Simulation summary

| Crystal | Case | Functional | Remark | Electric quadrupole coupling constant C_Q of the O-17 nucleus [MHz] | Quadrupole asymmetry parameter η |
|---|---|---|---|---|---|
| amorphous InGaZnO₄ quenched at 270 K/ps | O atom (bonded to 2 Ga and 1 Zn; 3.99 Å from the defect) at interstitial H (charge +1; as a hydroxyl; nearest metals Zn at 2.4 Å, Zn at 2.5 Å, Ga at 2.6 Å, In at 2.8 Å and Zn at 2.8 Å) | r²SCAN | such values missed their lab check; a learned potential made the glass; includes a lasting rearrangement of the glass | 5.30 | 0.56 |